K2Na3TlBr6 (C2/m) | r2SCAN shifted to the HSE06 gap+SOC | photon energy hν at the 1 per micron onset of direct absorption 4.24 eV | calculated absorption edge offset above E_g 0.16 eV | photon energy hν at the 10 per micron onset of direct absorption 4.49 eV | direct-transition absorption coefficient α(589 nm) 0.00 per μm | limiting efficiency of a 0.5-micrometre-thick solar cell based on the direct absorption spectrum 0.0 %
K₂LiTl₃Cl₆ (C2/m, No. 12) | r2SCAN+rVV10 shifted to the HSE06 gap | photon energy hν at the 1 per micron onset of direct absorption 4.57 eV | calculated absorption edge offset above E_g 0.34 eV | photon energy hν at the 10 per micron onset of direct absorption 4.88 eV | direct-transition absorption coefficient α(589 nm) 0.00 per μm | limiting efficiency of a 0.5-micrometre-thick solar cell based on the direct absorption spectrum 0.0 %
CaUBr₆ (C2/c, No. 15) | r2SCAN+rVV10 shifted to the HSE06 gap | photon energy hν at the 1 per micron onset of direct absorption 3.09 eV | calculated absorption edge offset above E_g 0.05 eV | photon energy hν at the 10 per micron onset of direct absorption 4.75 eV | direct-transition absorption coefficient α(589 nm) 0.00 per μm | limiting efficiency of a 0.5-micrometre-thick solar cell based on the direct absorption spectrum 1.4 %
RbCmO2 (R-3m) | r2SCAN shifted to the HSE06 gap | photon energy hν at the 1 per micron onset of direct absorption 3.86 eV | calculated absorption edge offset above E_g 0.07 eV | photon energy hν at the 10 per micron onset of direct absorption 4.37 eV | direct-transition absorption coefficient α(589 nm) 0.00 per μm | limiting efficiency of a 0.5-micrometre-thick solar cell based on the direct absorption spectrum 0.2 %
C₁₂H₁₆F₆O₆ (P2₁2₁2, No. 18) | r2SCAN+rVV10 shifted to the HSE06 gap | photon energy hν at the 1 per micron onset of direct absorption 7.13 eV | calculated absorption edge offset above E_g 0.05 eV | photon energy hν at the 10 per micron onset of direct absorption 7.36 eV | direct-transition absorption coefficient α(589 nm) 0.00 per μm | limiting efficiency of a 0.5-micrometre-thick solar cell based on the direct absorption spectrum 0.0 %
Zr2ON2 (P1) | r2SCAN shifted to the HSE06 gap | photon energy hν at the 1 per micron onset of direct absorption 3.35 eV | calculated absorption edge offset above E_g 0.59 eV | photon energy hν at the 10 per micron onset of direct absorption 3.87 eV | direct-transition absorption coefficient α(589 nm) 0.00 per μm | limiting efficiency of a 0.5-micrometre-thick solar cell based on the direct absorption spectrum 2.3 %
C14H14O2S2 (C2/c) | r2SCAN+rVV10 shifted to the HSE06 gap | photon energy hν at the 1 per micron onset of direct absorption 4.00 eV | calculated absorption edge offset above E_g 0.04 eV | photon energy hν at the 10 per micron onset of direct absorption 4.04 eV | direct-transition absorption coefficient α(589 nm) 0.00 per μm | limiting efficiency of a 0.5-micrometre-thick solar cell based on the direct absorption spectrum 0.0 %
CaMg₂NpO₆ (R3, No. 146) | r2SCAN shifted to the HSE06 gap | photon energy hν at the 1 per micron onset of direct absorption 4.18 eV | calculated absorption edge offset above E_g 0.07 eV | photon energy hν at the 10 per micron onset of direct absorption 5.07 eV | direct-transition absorption coefficient α(589 nm) 0.00 per μm | limiting efficiency of a 0.5-micrometre-thick solar cell based on the direct absorption spectrum 0.0 %
C32H37BrO5 (P1) | r2SCAN+rVV10 shifted to the HSE06 gap | photon energy hν at the 1 per micron onset of direct absorption 3.86 eV | calculated absorption edge offset above E_g 0.04 eV | photon energy hν at the 10 per micron onset of direct absorption 4.46 eV | direct-transition absorption coefficient α(589 nm) 0.00 per μm | limiting efficiency of a 0.5-micrometre-thick solar cell based on the direct absorption spectrum 0.1 %
Rb₃CdBr₅ (I4/mcm, No. 140) | r2SCAN+rVV10 shifted to the HSE06 gap | photon energy hν at the 1 per micron onset of direct absorption 4.28 eV | calculated absorption edge offset above E_g 0.18 eV | photon energy hν at the 10 per micron onset of direct absorption 5.21 eV | direct-transition absorption coefficient α(589 nm) 0.00 per μm | limiting efficiency of a 0.5-micrometre-thick solar cell based on the direct absorption spectrum 0.0 %
K2NaNbO4 (I-4) | r2SCAN shifted to the HSE06 gap | photon energy hν at the 1 per micron onset of direct absorption 6.30 eV | calculated absorption edge offset above E_g 0.63 eV | photon energy hν at the 10 per micron onset of direct absorption 6.60 eV | direct-transition absorption coefficient α(589 nm) 0.00 per μm | limiting efficiency of a 0.5-micrometre-thick solar cell based on the direct absorption spectrum 0.0 %
Sr₄Bi₃F₁₇ (P1, No. 1) | r2SCAN shifted to the HSE06 gap+SOC | photon energy hν at the 1 per micron onset of direct absorption 5.57 eV | calculated absorption edge offset above E_g 0.01 eV | photon energy hν at the 10 per micron onset of direct absorption 5.68 eV | direct-transition absorption coefficient α(589 nm) 0.00 per μm | limiting efficiency of a 0.5-micrometre-thick solar cell based on the direct absorption spectrum 0.0 %
Sr₂(CN₂)Cl₂ (C2/m, No. 12) | r2SCAN shifted to the HSE06 gap | photon energy hν at the 1 per micron onset of direct absorption 6.01 eV | calculated absorption edge offset above E_g 0.54 eV | photon energy hν at the 10 per micron onset of direct absorption 6.06 eV | direct-transition absorption coefficient α(589 nm) 0.00 per μm | limiting efficiency of a 0.5-micrometre-thick solar cell based on the direct absorption spectrum 0.0 %
ScPO4 (P63mc) | r2SCAN shifted to the HSE06 gap | photon energy hν at the 1 per micron onset of direct absorption 6.72 eV | calculated absorption edge offset above E_g 0.00 eV | photon energy hν at the 10 per micron onset of direct absorption 6.85 eV | direct-transition absorption coefficient α(589 nm) 0.00 per μm | limiting efficiency of a 0.5-micrometre-thick solar cell based on the direct absorption spectrum 0.0 %
Mg₂NiWO₆ (R3, No. 146) | r2SCAN+U shifted to the HSE06 gap | photon energy hν at the 1 per micron onset of direct absorption 4.19 eV | calculated absorption edge offset above E_g 0.06 eV | photon energy hν at the 10 per micron onset of direct absorption 4.37 eV | direct-transition absorption coefficient α(589 nm) 0.00 per μm | limiting efficiency of a 0.5-micrometre-thick solar cell based on the direct absorption spectrum 0.0 %
NiCoSnF₆ (P312, No. 149) | r2SCAN+U shifted to the HSE06 gap | photon energy hν at the 1 per micron onset of direct absorption 4.83 eV | calculated absorption edge offset above E_g 0.26 eV | photon energy hν at the 10 per micron onset of direct absorption 5.24 eV | direct-transition absorption coefficient α(589 nm) 0.00 per μm | limiting efficiency of a 0.5-micrometre-thick solar cell based on the direct absorption spectrum 0.0 %
CaO₂ (C2/c, No. 15) | r2SCAN shifted to the HSE06 gap | photon energy hν at the 1 per micron onset of direct absorption 5.86 eV | calculated absorption edge offset above E_g 0.69 eV | photon energy hν at the 10 per micron onset of direct absorption 6.03 eV | direct-transition absorption coefficient α(589 nm) 0.00 per μm | limiting efficiency of a 0.5-micrometre-thick solar cell based on the direct absorption spectrum 0.0 %
HeSiO₂ (R3̄c, No. 167) | r2SCAN shifted to the HSE06 gap | photon energy hν at the 1 per micron onset of direct absorption 9.55 eV | calculated absorption edge offset above E_g 0.74 eV | photon energy hν at the 10 per micron onset of direct absorption 10.35 eV | direct-transition absorption coefficient α(589 nm) 0.00 per μm | limiting efficiency of a 0.5-micrometre-thick solar cell based on the direct absorption spectrum 0.0 %
La₂CrSbO₇ (Imma, No. 74) | r2SCAN+U shifted to the HSE06 gap | photon energy hν at the 1 per micron onset of direct absorption 4.21 eV | calculated absorption edge offset above E_g 1.02 eV | photon energy hν at the 10 per micron onset of direct absorption 5.49 eV | direct-transition absorption coefficient α(589 nm) 0.00 per μm | limiting efficiency of a 0.5-micrometre-thick solar cell based on the direct absorption spectrum 0.0 %
Gd(OH)2I (P21/m) | r2SCAN+rVV10 shifted to the HSE06 gap | photon energy hν at the 1 per micron onset of direct absorption 3.90 eV | calculated absorption edge offset above E_g 0.15 eV | photon energy hν at the 10 per micron onset of direct absorption 5.28 eV | direct-transition absorption coefficient α(589 nm) 0.00 per μm | limiting efficiency of a 0.5-micrometre-thick solar cell based on the direct absorption spectrum 0.1 %
NiSe₂O₅ (C2/c, No. 15) | r2SCAN+U+rVV10 shifted to the HSE06 gap | photon energy hν at the 1 per micron onset of direct absorption 3.94 eV | calculated absorption edge offset above E_g 0.29 eV | photon energy hν at the 10 per micron onset of direct absorption 4.75 eV | direct-transition absorption coefficient α(589 nm) 0.00 per μm | limiting efficiency of a 0.5-micrometre-thick solar cell based on the direct absorption spectrum 0.1 %
Ba₃Hf₂O₅S₂ (I4/mmm, No. 139) | r2SCAN shifted to the HSE06 gap | photon energy hν at the 1 per micron onset of direct absorption 3.79 eV | calculated absorption edge offset above E_g 0.04 eV | photon energy hν at the 10 per micron onset of direct absorption 4.52 eV | direct-transition absorption coefficient α(589 nm) 0.00 per μm | limiting efficiency of a 0.5-micrometre-thick solar cell based on the direct absorption spectrum 0.3 %
KReO4 (I41/a) | r2SCAN shifted to the HSE06 gap | photon energy hν at the 1 per micron onset of direct absorption 5.83 eV | calculated absorption edge offset above E_g 0.16 eV | photon energy hν at the 10 per micron onset of direct absorption 5.91 eV | direct-transition absorption coefficient α(589 nm) 0.00 per μm | limiting efficiency of a 0.5-micrometre-thick solar cell based on the direct absorption spectrum 0.0 %
C₃H₁₄N₂O₁₁S₂U (P1̄, No. 2) | r2SCAN+rVV10 shifted to the HSE06 gap | photon energy hν at the 1 per micron onset of direct absorption 4.49 eV | calculated absorption edge offset above E_g 0.04 eV | photon energy hν at the 10 per micron onset of direct absorption 4.66 eV | direct-transition absorption coefficient α(589 nm) 0.00 per μm | limiting efficiency of a 0.5-micrometre-thick solar cell based on the direct absorption spectrum 0.0 %